DFT results

Calculations on the (110) facet of Rh$_3$Co$_7$ in Amm2 (7.8 Å thin film) with GAM yield an E$_{vac}$ − E$_F$ of 4.3 eV.
Calculations on the (10-10) facet of Y$_3$Ag$_2$Al in P-3m1 (8.7 Å thin film) with r²SCAN+SOC yield an E$_{vac}$ − E$_F$ of 3.0 eV.
With HSE06, we obtain for the (110) facet of Y$_4$AgAl$_3$ in P4/mmm (12.6 Å thin film) an E$_{vac}$ − E$_F$ of 3.5 eV.
With PBEsol, we obtain for Br incorporated on the Te sublattice (Br$_\text{Te}$) (next to 3 Bi) in a sheet of BiSbSeTe$_2$ (12.5% Br doping) (remark: doubtful) an E$_{vac}$ − E$_F$ of 4.1 eV.